Simulation summary

Crystal, System, Functional, Remark, "Log10 of the rate constant of crossing the barrier in s⁻¹ (from the adsorbed state, 100 °C)", "Log10 of the rate constant of crossing the barrier in s⁻¹ (from the adsorbed state, 200 °C)", "Log10 of the rate constant of crossing the barrier in s⁻¹ (from the adsorbed state, 300 °C)", "Log10 of the rate constant of crossing the barrier in s⁻¹ (from the adsorbed state, 400 °C)"
α-cristobalite SiO₂(101) surface with 4.9 single silanol groups/nm², "reaction La-O-H* + ZrCl4 → La-O-ZrCl3* + HCl (next cycle's ligand exchange; following O-H* + LaCp3 → O-La(C5H5)2* + CpH and then O-La(C5H5)2* + H2O → O-La(C5H5)(OH)* + CpH and then O-La(C5H5)(OH)* + H2O → O-La(OH)2* + CpH; the grafted La is bonded to two O and two OH of the surface), 1.63 nm² cell", transition-state theory on rev-vdW-DF2//r2SCAN+rVV10, r2SCAN+rVV10 missed its lab check on barriers; a lower path may exist; the products lie above the transition state; the starting surface has a lower form, 0.8, 3.5, 5.3, 6.6